Formula	Case	Theory	Remark	Result
hydroxylated monoclinic ZrO2(-111), with 4.5 bridging OH per nm², carrying the product of O-H* + Mo(NMe2)4 → O-Mo(NMe2)3* + HNMe2	reaction Mo(NMe2)3* + H2 → MoH(NMe2)2* + HNMe2 (with further changes of bonds), supercell area of 1.33 nm²	HSE06-D3(BJ)//r2SCAN+rVV10	not checked against measurements; a barrierless path may exist; the precursor's own reaction is doubtful	apparent activation energy relative to the separated reactants 0.62 eV
bare Si₀.₅Ge₀.₅(100) in the p(2×2) buckled-dimer reconstruction	reaction Si3H8 → SiH(SiH3)2* + H*, supercell area of 1.22 nm²	optB88-vdW//r2SCAN+rVV10	not checked against measurements; one random arrangement of the alloy	reaction energy to the adsorbed products, relative to the separated reactants -2.20 eV
amorphous WO3 with 4.1 OH per nm² (a model of tungsten's native oxide), carrying the product of Mo(C6H6)2 → Mo(C6H6)* + C6H6	reaction Mo(C6H6)* + H2 → Mo(H2)* + C6H6, 1.46 nm² cell	r2SCAN+rVV10	one patch of a glass that a learned potential made; the precursor's own reaction is doubtful; the reference surface relaxed to a lower form	Mo-H distance in the product between the atoms that were meant to bond 2.20 Å
bare Cu(111)	reaction AlEt3 → AlEt2* + Et* (AlEt3 = triethylaluminium) at a full inhibitor layer of butanethiol (bound by BuSH → C4H9S* + ½ H2; 6.1 per nm²), 1.48 nm² cell, gas at 10 Pa	transition-state theory on r2SCAN+rVV10	not checked against measurements; a higher saddle may lie on the way; a surface atom is drawn up, over an unknown barrier; an inhibitor lifts off the surface, over an unknown barrier; from a constrained structure, not a true saddle; includes a rearrangement of the surface; the inhibitors move aside, over an unknown barrier; the top may be a constrained point on the way into the layer; with estimated vibrations	log10 of the forward prefactor in s⁻¹ at 250 °C, with the adsorbed state as the initial state 12.5; log10(k/s⁻¹) from the adsorbed state at 250 °C -13.4
Si(110), with one H on each top Si atom	reaction Si-H* + Ru(dmbd)(CO)3 → Si-Ru(CO)3(dmbd·H)* (Ru(dmbd)(CO)3 = tricarbonyl(2,3-dimethylbutadiene)ruthenium), 1.25 nm² cell	optB88-vdW//r2SCAN+rVV10	not checked against measurements	reaction energy to the adsorbed products, relative to the separated reactants 0.26 eV
methylated amorphous SiO2 (a model of SiOCH), with 2.8 Si-CH3 and 1.4 OH per nm²	reaction C3H9Si* + HNMe2 → C5H15NSi + H* (HNMe2 = dimethylamine) at a full inhibitor layer of (dimethylamino)trimethylsilane (bound by SiMe3(NMe2) + H* → SiC3H9* + C2H7N; 0.7 per nm²), 1.45 nm² cell, gas at 10 Pa	transition-state theory on r2SCAN+rVV10	this method missed its lab check on layers' densities and losses; one patch of a glass that a learned potential made; the slab may have a lower form	E_a for desorption of the gaseous product (Arrhenius, 250 °C) 0.68 eV; lg(A/s⁻¹), desorption of the gaseous product, T = 250 °C 18.2; log10(k_des/s⁻¹) of the gaseous product at 250 °C 11.6
bare TiN(100) slab	reaction [C2H5S]* + Ru(tmm)(CO)3 → [C2H5S]Ru(tmm)(CO)2* + CO (Ru(tmm)(CO)3 = tricarbonyl(trimethylenemethane)ruthenium) at a full inhibitor layer of diethyl sulfide (bound by Et2S → C2H5S* + C2H5*; 2.2 per nm²), 1.78 nm² supercell, gas pressure 10 Pa	transition-state theory on rev-vdW-DF2//r2SCAN+rVV10	not checked against measurements; a higher saddle may lie on the way; an unconfirmed saddle; other bonds change too; with estimated vibrations	log10(k_−1/s⁻¹) for the reverse step at 250 °C 2.7
amorphous HfO₂ with 6.7 OH/nm²	reaction O-H* + ZrCp(NMe2)3 → O-Zr(C5H5)(NMe2)2* + HNMe2 (ZrCp(NMe2)3 = (cyclopentadienyl)tris(dimethylamido)zirconium) at a full inhibitor layer of butanethiol (bound by BuSH + OH* → C4H9S* + H2O; 3.3 per nm²), less one molecule per cell,, 1.19 nm² supercell, gas pressure 10 Pa	transition-state theory on ωB97M-V//r2SCAN+rVV10	not checked against measurements; an unconfirmed saddle; one patch of a glass that a learned potential made; with estimated vibrations	Arrhenius activation energy referenced to the adsorbed state at 250 °C 0.35 eV; log10(k/s⁻¹) from the adsorbed state at 250 °C 7.0; log10(k_−1/s⁻¹) for the reverse step at 250 °C 5.2; log10 of the reaction probability per surface collision at 250 °C -2.2
clean Ru(101̄0) surface	tetrakis(dimethylamido)hafnium adsorbed on a full inhibitor layer of aniline (bound by aniline → C6H6N* + ½ H2; 3.3 per nm²), less one molecule per cell,, supercell area of 0.92 nm²	transition-state theory on rev-vdW-DF2//r2SCAN+rVV10	not checked against measurements; crowded by its periodic images; its electronic state is in doubt; r2SCAN+rVV10's magnetism here may be an artefact; with estimated vibrations	k_B T² d ln k_des/dT for molecular desorption at 250 °C 0.99 eV; log10(k_des/s⁻¹) for molecular desorption at 150 °C 7.3; log10(k_des/s⁻¹) for molecular desorption at 250 °C 9.6; log10(k_des/s⁻¹) for molecular desorption at 350 °C 11.1
bare Co(0001)	tricarbonyl(trimethylenemethane)ruthenium adsorbed on a full inhibitor layer of trimethoxy(propyl)silane (bound by Si(nPr)(OMe)3 → SiC6H15O3* + ½ H2; 1.4 per nm²), 1.47 nm² cell	r2SCAN+rVV10	it binds more strongly between the inhibitors	closest O···Co contact, O of the molecule to Co of the surface 3.05 angstrom; vertical distance of the precursor's Ru above the undisturbed layer's highest heavy atom 1.3 angstrom; net Bader charge on the adsorbed molecule -0.04 e
clean W(110) surface	reaction WF6 → WF5* + F* at a full inhibitor layer of acetic acid (bound by AcOH → C2H3O2* + ½ H2; 7.4 per nm²), less one molecule per cell,, supercell area of 1.48 nm²	optB88-vdW//r2SCAN+rVV10	not checked against measurements; the inhibitors move aside, over an unknown barrier	reaction energy to the adsorbed products, relative to the separated reactants -0.01 eV
a-Si₃N₄ with 4.3 NH₂/nm² and 4.3 NH/nm²	reaction Ru(tmm)(CO)3 → Ru(tmm)(CO)2* + CO (Ru(tmm)(CO)3 = tricarbonyl(trimethylenemethane)ruthenium) at a full inhibitor layer of pinacolborane (bound by HBpin + H* → BC6H12O2* + H2; 1.7 per nm²), supercell area of 1.16 nm²	optB88-vdW//r2SCAN+rVV10	not checked against measurements; a spectator ligand has slipped on or left its metal; its edge-sharing tetrahedra may be unusually reactive; one patch of a glass that a learned potential made; the slab has a lower form	reaction energy to the adsorbed products, relative to the separated reactants 1.39 eV; ΔE, separated reactants → separated products 1.68 eV